First-principles data

* (Mg, Hf)-codoped w-GaN with Mg on 25% and Hf on 25% of cation sites, zero stress, one Ga24Mg12Hf12N48 SQS supercell, best unconstrained minimum-energy path found for switching 48 f.u.: HSE06 on r²SCAN+rVV10 geometries (remark: not checked against measurements) transition-state energy for polarization switching, relative to the initial polar state 66.5 meV per formula unit
* wurtzite GaN containing 8.33 at.% lanthanum relative to total cations, (0001) film, in-plane biaxial strain 0%, a single quasi-random Ga44La4N48 configuration, best (lowest) unconstrained path found for reversing P in 48 f.u.: HSE06 on r²SCAN+rVV10 geometries (remark: not checked against measurements) transition-state energy for polarization switching, relative to the initial polar state 79.6 meV per formula unit
* wurtzite ZnO with Mg on 4.17% of the cation sites, stress-free, one quasi-random Zn46Mg2O48 cell, uniform polarization reversal through the layered hexagonal structure: LDA (remark: not checked against measurements) transition-state energy for polarization switching, relative to the initial polar state 115.6 meV per formula unit, energy offset of the reversed-polarization state from the starting state, without dopant migration 0.0 meV per formula unit
* polar orthorhombic (Pca21) HfO2 with Be on 3.12% of the cation sites and compensating vacancies on 1.56% of the O sites, stress-free, one quasi-random Hf31BeO63 cell, uniform polarization reversal through the tetragonal structure: LDA (remark: not checked against measurements; the tetragonal structure is distorted) transition-state energy for polarization switching, relative to the initial polar state 56.7 meV per formula unit, energy offset of the reversed-polarization state from the starting state, without dopant migration 4.5 meV per formula unit, ½ΔP on switching, c-axis component 53.2 μC/cm²
* polar orthorhombic (Pca21) Hf0.5Zr0.5O2 with Ga on 6.25% of the cation sites and compensating vacancies on 1.56% of the O sites, -2% biaxially strained (001) film, disorder represented by a single Hf15Zr15Ga2O63 SQS, concerted polarization flip via Pbcm as the oxygens pass between cations from one side of their plane to the other: PBEsol (remark: not checked against measurements) transition-state energy for polarization switching, relative to the initial polar state 121.7 meV per formula unit, energy offset of the reversed-polarization state from the starting state, without dopant migration 8.2 meV per formula unit, ½ΔP on switching, c-axis component 69.4 μC/cm²
* wurtzite GaN containing 8.33 at.% gadolinium relative to total cations, (0001) film, in-plane biaxial strain +3%, a single quasi-random Ga44Gd4N48 configuration, best (lowest) unconstrained path found for reversing P in 48 f.u.: r2SCAN (remark: not checked against measurements) transition-state energy for polarization switching, relative to the initial polar state 82.2 meV per formula unit
* polar orthorhombic (Pca21) Hf0.5Zr0.5O2, (111) film at 0% biaxial strain, one quasi-random Hf16Zr16O64 cell, uniform polarization reversal with the polar and spacer layers swapping roles: r²SCAN+rVV10 (remark: not checked against measurements; another path to the same state is lower) transition-state energy for polarization switching, relative to the initial polar state 90.6 meV per formula unit
* wurtzite Al0.67Sc0.33N containing 8.33 at.% gallium relative to total cations, (0001) film, in-plane biaxial strain -2%, a single quasi-random Al28Sc16Ga4N48 configuration, best (lowest) unconstrained path found for reversing P in 48 f.u.: r2SCAN (remark: not checked against measurements) transition-state energy for polarization switching, relative to the initial polar state 71.9 meV per formula unit
* Hf0.5Zr0.5O2:Ti (Pca2₁, Ti on 12.5% of cation sites), stress-free, single Hf14Zr14Ti4O64 special quasirandom structure, collective polarization reversal through the Pbcm intermediate with oxygen crossing the cation planes: HSE06 on r²SCAN+rVV10 geometries (remark: not checked against measurements) transition-state energy for polarization switching, relative to the initial polar state 146.6 meV per formula unit
* ZrO2, polar orthorhombic phase (Pca21), (001) film, 0% biaxial strain, homogeneous switching via the tetragonal phase: HSE06 on r²SCAN+rVV10 geometries (remark: not checked against measurements) transition-state energy for polarization switching, relative to the initial polar state 42.5 meV per formula unit
* wz-AlN with La on 8.33% of all cation sites, ordered into alternate cation layers along c, zero stress, Al44La4N48 supercell, homogeneous polarization switching via the layered hexagonal phase: LDA (remark: not checked against measurements) transition-state energy for polarization switching, relative to the initial polar state 277.3 meV per formula unit, energy offset of the reversed-polarization state from the starting state, without dopant migration 0.0 meV per formula unit, ½ΔP on switching, c-axis component 129.5 μC/cm²
* Hf0.5Zr0.5O2:C (Pca2₁, C on 3.12% of cation sites), 0 GPa, one Zr16Hf15CO64 quasirandom supercell, spatially uniform +P to −P switching, tetragonal pathway: r2SCAN (remark: not checked against measurements; the tetragonal structure is distorted) transition-state energy for polarization switching, relative to the initial polar state 89.0 meV per formula unit, energy offset of the reversed-polarization state from the starting state, without dopant migration -0.1 meV per formula unit, ½ΔP on switching, c-axis component 49.8 μC/cm²
* wurtzite GaN containing 16.7 at.% lutetium relative to total cations, (0001) film, in-plane biaxial strain -1%, a single quasi-random Ga40Lu8N48 configuration, best (lowest) unconstrained path found for reversing P in 48 f.u.: PBEsol (remark: not checked against measurements) transition-state energy for polarization switching, relative to the initial polar state 97.4 meV per formula unit
* polar orthorhombic (Pca21) ZrO2 with Ti on 6.25% of the cation sites, (111) film at 0% biaxial strain, one quasi-random Zr30Ti2O64 cell, uniform polarization reversal through the tetragonal structure: HSE06 on r²SCAN+rVV10 geometries (remark: not checked against measurements) transition-state energy for polarization switching, relative to the initial polar state 34.4 meV per formula unit
* (Mg, Si)-codoped w-AlN with Mg on 4.17% and Si on 4.17% of cation sites, zero stress, single Al44Mg2Si2N48 SQS, homogeneous polarization switching via the nonpolar h-BN-like phase: HSE06 on r²SCAN+rVV10 geometries (remark: not checked against measurements) transition-state energy for polarization switching, relative to the initial polar state 229.3 meV per formula unit
* (Ca, Ta)-codoped w-AlN with Ca on 25% and Ta on 12.5% of cation sites, zero stress, single Al30Ca12Ta6N48 SQS, homogeneous polarization switching via the nonpolar h-BN-like phase: PBEsol (remark: not checked against measurements) transition-state energy for polarization switching, relative to the initial polar state 121.9 meV per formula unit, energy offset of the reversed-polarization state from the starting state, without dopant migration 19.2 meV per formula unit, ½ΔP on switching, c-axis component 113.6 μC/cm²